crystal & space group & system & functional & remark & result \\
\hline
VBiTe & Pmn2$_{1}$ & - & r2SCAN meta-GGA & not the ground state & formation energy -0.22 eV/atom \\
Ti3SiC & Pm-3m & on the lattice of Ti3GaC & DFT (PBEsol) & - & density of states within about 0.2 eV of the Fermi level 0.991 states/eV per atom; Drude plasma energy (mean over directions) 2.449 eV; resistivity times mean free path, ρλ (mean over directions) 16.92 10⁻¹⁶ Ω m² \\